| formula | system | theory | result |
|---|---|---|---|
| Rh(C₂H₅)₂Cl···Zn(C₂H₅)Cl product complex formed by gas-phase ligand exchange between Rh(C₂H₅)Cl₂ and Zn(C₂H₅)₂ | total electron spin 0 | ωB97X-D3(BJ) | r(Rh–C) for the extra bond linking the two reactants 2.24 Å; order of the additional rhodium-carbon bond between the two reacting species from Mayer analysis 0.29; r(Rh–H) for the extra bond linking the two reactants 1.76 Å; order of the additional rhodium-hydrogen bond between the two reacting species from Mayer analysis 0.33; r(Cl–Zn) for the extra bond linking the two reactants 2.37 Å; order of the additional chlorine-zinc bond between the two reacting species from Mayer analysis 0.44 |
| transition state of the gas-phase protolysis Rh(C2H4)2Cp + PH3 → Rh(C2H4)2(PH2) + CpH | singlet reaction channel | ωB97X-D3(BJ) | r_Rh–C (breaking bond) 2.33 Å; MBO of the breaking Rh–C bond 0.57; r_H–P (breaking bond) 1.78 Å; MBO of the breaking H–P bond 0.41; Rh···P separation in the nascent bond 2.29 Å; forming-bond Rh-P Mayer BO 0.85 |